HSE06 run on monoclinic GaAuLa6 in C2/m, no. 12, In on the Ga site, 1 of 4 replaced (remark: doubtful: the cells may differ in a second way, such as a distortion that only some of them made, so their differences needn't come from the stated change) finished: DOS near EF (about ±0.4 eV) = 1.000 states/eV per atom
r2SCAN run on monoclinic Cu4PtNiCo in C2/c, no. 15 (remark: doubtful: it includes the strain energy of another functional's geometry) finished: formation energy from the elements = 0.01 eV/atom
r2SCAN+rVV10 run on monoclinic InSb5Se4Te5 in Cm, no. 8 (remark: doubtful: it includes the strain energy of another functional's geometry) finished: formation energy from the elements = -0.23 eV/atom
HSE06 run on Y5Ga2Ge2 in Cm finished: atomic volume = 24.3 Å³ per atom